Computed values

With DFT (r2SCAN), we obtain for K on Hf's site in amorphous Hf41Si11N48 (mean over sites) (remark: not checked against measurements; a learned potential made the glass; some hops differ from the host atom's; sites were chosen for an easy hop of the host's atom) a vacancy binding energy, Eb, with a neighbouring Hf vacancy (positive if attractive) of 0.38 eV. Calculations on Pt-for-Hf substitution in amorphous Hf₄₁Si₁₁N₄₈ (mean over sites) with DFT (r2SCAN) (remark: not checked against measurements; a learned potential made the glass; some hops differ from the host atom's; some hops don't start from their lowest state; sites were chosen for an easy hop of the host's atom) yield a vacancy binding energy, Eb, with a neighbouring Hf vacancy (positive if attractive) of -0.84 eV.